interface of In₀.₁₈₇₅Al₀.₁₈₇₅Ga₀.₆₂₅As with Cd₀.₃₁₂₅Mg₀.₆₈₇₅S on a (110) AlAs substrate by HSE06+SOC (remark: this method failed a lab check: barrier for electrons) → CBM of Cd₀.₃₁₂₅Mg₀.₆₈₇₅S relative to In₀.₁₈₇₅Al₀.₁₈₇₅Ga₀.₆₂₅As 0.0787 eV
cubic ThN(111)/cubic TiC(100) stack by r²SCAN+rVV10 → interface separation energy 2.87 J m-2, shortest nearest-neighbor distance across the interface 2.51 Å, junction contact potential -0.901 eV
AlSb/Hg0.0625Zn0.8125Cd0.125Te on AlSb(110) by HSE06+SOC (remark: this method failed a lab check: barrier for electrons) → CBM of Hg₀.₀₆₂₅Zn₀.₈₁₂₅Cd₀.₁₂₅Te relative to AlSb -0.233 eV
P63/mmc CuS(0001) on Pmmn CuTe(001) by r²SCAN+rVV10 → shortest nearest-neighbor distance across the interface 2.65 Å